Q: What does PBEsol on r2SCAN+rVV10 geometries give for a freestanding ZrO2 membrane with (100) faces and 6 cation layers, derived from the polar oIII polymorph (Pca2_1) (polar axis c, 1×2 cell, bare, doped with 2 Lu for Zr and 1 O vacancy per 51 Å² cell, dopants in the outermost cation layer) (remark: the same calculation in r2SCAN+rVV10 missed its lab check; the doped film is only metastable; the doped film is only metastable with the dopants in the middle; includes a rearrangement of a face with the dopants in the middle)?
A: The Lu dopant segregation energy referenced to the mid-film position, negative for favorable segregation is -0.258 eV per Lu.